Simulation summary

r²SCAN+rVV10 run on glassy LaAlO3, reaction Al-O + H2S → Al-SH + H-O of one molecule with one Al-O bond, attack on Al with 4 O ligands, at one bond of length 1.73 Å selected for a low TS, leaving O attached to 2 Al and 1 La at 114° and 138° relative to the bond (remark: this method missed its lab check on reaction energies; a learned potential made the glass; other bonds change too; the search is unsure in glasses with a metal; the attacked bond doesn't fully break; includes a lasting rearrangement of the glass) finished: reaction energy relative to the gas-phase molecule and the pristine glass (negative = exothermic) = 0.21 eV
r²SCAN on HSE06 geometries run on α-quartz silica, complex formed by a Ge atom occupying a Si lattice site and a S atom occupying an O lattice site, charge -1, spin 1/2, about C1 symmetry, nucleus: O with 1 Si at 1.59 Å and 1 Ge at 1.84 Å, 1.84 Å from the atom with the most spin (remark: a lower, rearranged state exists; in a test radical the isotropic part was over 25% off the all-electron value) finished: ¹⁷O Fermi contact term = -132 MHz, ¹⁷O dipolar hyperfine coupling T (A∥ = a_iso + 2T) = -24.9 MHz
ωB97M-V/SMD//B3LYP-D4 run on Si–Si bond oxidation in Si(SiH3)F2-SiH3 (Si cluster model) by aqueous HO2⁻, with 6 extra water molecules treated explicitly, 1 mol L⁻¹ etchant, oxidation via a multistep mechanism (remark: this method missed its lab check) finished: reactant complex (RC) electronic energy relative to infinitely separated reactants = -38.4 kJ mol⁻¹, electronic energy of intermediate 1 (adduct) referenced to the infinitely separated reactants = -53.9 kJ mol⁻¹, electronic energy of TS2 (H transfer) relative to the separated reactants = -41.3 kJ mol⁻¹, electronic energy ΔE of intermediate 2 (adduct) referenced to the free reactants = -108.2 kJ mol⁻¹, electronic energy of the third transition state relative to the separated reactants (Si-O forms, Si-Si breaks, O-O breaks and H transfer) = -68.9 kJ/mol, electronic energy change from the isolated reactants to the product complex = -665.7 kJ mol⁻¹
r²SCAN+rVV10 on r²SCAN geometries run on zirconium diboride [P6/mmm, #191], cleavage along the (10-10) plane, AlB2 structure, interlayer spacing of 0.91 Å at the cleavage plane before separation, one face B-terminated and the other Zr-terminated (remark: not checked against measurements; r2SCAN probably overstates the clean faces' magnetism) finished: relaxed W_sep (1×1 cell, total for the two surfaces) = 8.46 J/m2, unrelaxed work of separation (both surfaces combined) = 9.57 J/m2, rigid-block cohesive strength estimated at the separation of maximum traction in r2SCAN = 55.1 GPa
HSE06 run on H_i near the o-HfO2(100)/a-Al2O3 interface, d = 3.6 Å from interface 1 into a-Al2O3, bonding: 1 O (q = +1), 2 Al (q = -1) (remark: one site in one model) finished: total spin moment in charge state +1 = 0.00 μB, minimum bond length at the H atom (H–O bond), charge state +1 = 0.986 Å, intrinsic atomic orbital charge, H atom, q = +1 = 0.39 e
HSE06 run on interstitial H in amorphous In-Hf-Zn oxide (In:Hf:Zn = 3:1:2), 145-atom sample no. 5 (remark: a learned potential made the glass; not checked against measurements; the RPA puts such levels lower in energy) finished: thermodynamic transition level (+1/-1) below E_C (most favorable site per charge state, only hydride configurations at q = -1) = -0.62 eV, energy of the conduction band minimum relative to the (+1/-1) transition level, between each charge state's most favourable site = -0.19 eV
harmonic transition-state theory on optB88-vdW//rev-vdW-DF2 run on dissociation of adsorbed CH2CHCH into adsorbed CHCHCH and H on Ir(100) (remark: the same calculation in rev-vdW-DF2 missed its lab check on barriers) finished: log₁₀ of the forward rate constant k_f (s⁻¹) at 200 °C = 12.6, log₁₀ of the forward rate constant k_f (s⁻¹) at 300 °C = 12.7, log₁₀ of the forward rate constant k_f (s⁻¹) at 400 °C = 12.7, log10 of the reverse rate coefficient in s⁻¹ per surface site at 300 °C, for unit coverages of the reacting species = 7.1
PBEsol ΔSCF on r²SCAN+rVV10 geometries run on bare GaN(10-10) surface, W atom (in F5W; bonded to 5 F, and to N of the surface) of the adsorbed product of the step WF6 → WF5* + F*, surface concentration Γ = 1.01 nm⁻² (remark: not checked against measurements; the product may have lower forms; less sure, as electrons probably drifted into a level that the hole pulls down; less sure for a transition metal in a compound) finished: W 4f7/2 binding energy shift relative to W bonded to 6 F in gas-phase WF6 = -4.39 eV
HISS run on near-interface W_Hf in an a-HfO2/a-SiO2 stack, 0.3 Å from interface 2 in a-HfO2, coordinated by 7 O (remark: one site in one model; includes a wider rearrangement of the stack; not converged with the cell's size; the same calculation in HSE06 missed its lab check) finished: (-1/-2) charge transition level above the VBM of amorphous HfO2 = 4.96 eV, (-2/-3) charge transition level above the VBM of amorphous HfO2 = 5.01 eV
r²SCAN+rVV10 run on system of one Cl atom and an unsupported 1H-MoS2 monolayer with one vacant S site in its upper face, at the transition state for permeation (remark: bonds of the sheet break open; new bonds form within the sheet; the guest pulls one of the sheet's atoms from its place) finished: elevation above the sheet's mid-plane = 0.26 Å, net atomic charge of Cl from Bader analysis = -0.62 e, PAW-sphere magnetic moment of Cl = 0.02 μB, minimum guest-to-sheet chlorine–molybdenum distance r_min = 2.29 Å, maximum atomic displacement Δr_max within the membrane = 2.24 Å, sheet deformation energy = 8.08 eV
RPBE on r²SCAN geometries run on an extra Y atom in amorphous W39Si23N38, relaxed from the largest voids, mean over sites (remark: the same calculation in r2SCAN missed its lab check; a learned potential made the glass; a lower path may be missing; the glass settled further at some sites; single hops understate the barrier to diffusion) finished: energy barrier of the most facile single hop = 2.39 eV
ωB97M-V/SMD//B3LYP-D4 run on V-O bond breaking by H3PO4(aq) in V2O5 modeled as a VO(OH)2-OVO(OH)2 cluster, 1 M etchant, 3 more waters treated explicitly, bond from the metal to the incoming group forms first (remark: this method missed its lab check; in ωB97M-V/SMD it lies below a neighboring minimum, so is no barrier from that side; includes the metal's uptake of water; the metal may hold too few waters; forms with a further bridge, which can be much lower, were left out) finished: first transition-state free energy referenced to the reactants at infinite separation (vanadium–oxygen bond formation, 25 °C) = 34.7 kJ mol⁻¹